CoNiF5 in C2
functional: r2SCAN+U fit to orders
magnon bandwidth from energy mapping: 55 meV
Weiss constant from a fit to ordered spin states: -248 K
spin-wave speed c from a spin model fitted to the energies of magnetic orderings: 14.2 km/s
T_N^MF (total-energy mapping): 246 K

Mn2WMoO6 in P1
functional: r2SCAN+U
net magnetic moment μ: 0.60 μ_B/atom

GaRhSc in Pnma
functional: r²SCAN
E_form: -0.93 eV/atom

Mo6PbSe6S2 in R-3
functional: r²SCAN
E_form: -0.68 eV/atom

CrO5S in C2/c
functional: r2SCAN+U
atomic volume: 11.1 Å³ per atom

In6Rh in Pmn2_1
functional: GGA-PBEsol
density: 7.93 g/cm^3
DOS(E_F): 0.38 per eV per atom

HfHgCu2Te4 in P-42m
functional: r2SCAN+rVV10
net magnetic moment μ: 0.00 μ_B/atom

FeMn2V2 in P4/nmm
functional: r²SCAN
atomic volume: 13.5 Å³ per atom